Calculated properties

Crystal	Symmetry	Functional	Result
marcasite-type CoTe2	-	r2SCAN	electrons per atom (filled shells, Co 3d) 7.9; band centre from the Fermi level (filled shells, Co 3d) -2.08 eV; electrons per atom (filled shells, Te 5s) 1.9; band centre from the Fermi level (filled shells, Te 5s) -12.11 eV; electrons per atom (filled shells, Te 5p) 4.2; band centre from the Fermi level (filled shells, Te 5p) -3.97 eV
PdAuGa3	Immm	r2SCAN	electrons per atom (filled shells, Ga 4p) 2.0; band centre from the Fermi level (filled shells, Ga 4p) -4.19 eV
Ca4SbAsO	I4mm	r2SCAN	electrons per atom (filled shells, As 4p) 5.0; band centre from the valence band top (filled shells, As 4p) -1.31 eV; electrons per atom (filled shells, O 2p) 5.4; band centre from the valence band top (filled shells, O 2p) -3.67 eV
ordered TiPdCuGa0.5Al0.5	P-4m2	r2SCAN	electrons per atom (filled shells, Ga 4s) 1.2; band centre from the Fermi level (filled shells, Ga 4s) -7.24 eV; electrons per atom (filled shells, Ga 4p) 2.8; band centre from the Fermi level (filled shells, Ga 4p) -3.32 eV; electrons per atom (filled shells, Al 3p) 2.7; band centre from the Fermi level (filled shells, Al 3p) -3.29 eV
CaCu7O12	Im-3	r2SCAN	electrons per atom (filled shells, Cu 3d) 9.0; band centre from the Fermi level (filled shells, Cu 3d) -3.33 eV; electrons per atom (filled shells, O 2p) 5.0; band centre from the Fermi level (filled shells, O 2p) -3.18 eV
C16H16N2O10Zn	P1	r2SCAN+rVV10	electrons per atom (filled shells, N 2p) 3.0; band centre from the valence band top (filled shells, N 2p) -6.18 eV; electrons per atom (filled shells, H 1s) 0.6; band centre from the valence band top (filled shells, H 1s) -5.66 eV; electrons per atom (filled shells, Zn 3d) 9.9; band centre from the valence band top (filled shells, Zn 3d) -3.76 eV
Ag2As2O7	C2/m	r2SCAN	electrons per atom (filled shells, O 2p) 5.0; band centre from the valence band top (filled shells, O 2p) -3.29 eV
Y8NiSn2	C2/m	r2SCAN	electrons per atom (filled shells, Sn 5p) 3.2; band centre from the Fermi level (filled shells, Sn 5p) -2.33 eV
CrMo2Te2Se4	Pc	r2SCAN+rVV10	electrons per atom (filled shells, Te 5p) 4.2; band centre from the Fermi level (filled shells, Te 5p) -3.23 eV; electrons per atom (filled shells, Se 4p) 4.2; band centre from the Fermi level (filled shells, Se 4p) -3.87 eV
Ti8Ga4CN3	P-3m1	r2SCAN	electrons per atom (filled shells, C 2p) 3.3; band centre from the Fermi level (filled shells, C 2p) -3.51 eV; electrons per atom (filled shells, N 2p) 4.1; band centre from the Fermi level (filled shells, N 2p) -5.61 eV
NiPd4Zn3	P4/mmm	r2SCAN	electrons per atom (filled shells, Ni 3d) 8.9; band centre from the Fermi level (filled shells, Ni 3d) -1.42 eV; electrons per atom (filled shells, Pd 4d) 9.5; band centre from the Fermi level (filled shells, Pd 4d) -3.32 eV; electrons per atom (filled shells, Zn 3d) 10; band centre from the Fermi level (filled shells, Zn 3d) -7.44 eV
Ta3Mn2Rh	P4/mmm	r2SCAN	electrons per atom (filled shells, Ta 5d) 3.9; band centre from the Fermi level (filled shells, Ta 5d) -3.13 eV; electrons per atom (filled shells, Mn 3d) 6.0; band centre from the Fermi level (filled shells, Mn 3d) -2.21 eV; electrons per atom (filled shells, Rh 4d) 8.2; band centre from the Fermi level (filled shells, Rh 4d) -3.58 eV
CaZn11	I41/amd	r2SCAN	electrons per atom (filled shells, Zn 3d) 10; band centre from the Fermi level (filled shells, Zn 3d) -7.90 eV
C18H28Cl4N4O10S2Zn	P-1	r2SCAN+rVV10	electrons per atom (filled shells, N 2p) 2.8; band centre from the valence band top (filled shells, N 2p) -4.12 eV; electrons per atom (filled shells, H 1s) 0.7; band centre from the valence band top (filled shells, H 1s) -4.86 eV; electrons per atom (filled shells, Zn 3d) 10; band centre from the valence band top (filled shells, Zn 3d) -3.84 eV
CuNb2Te4	Pm	r2SCAN	electrons per atom (filled shells, Te 5p) 4.3; band centre from the Fermi level (filled shells, Te 5p) -3.12 eV
LiBaP	P63/mmc	r2SCAN+rVV10	electrons per atom (filled shells, Ba 5p) 6.0; band centre from the valence band top (filled shells, Ba 5p) -12.90 eV; electrons per atom (filled shells, P 3p) 4.9; band centre from the valence band top (filled shells, P 3p) -1.06 eV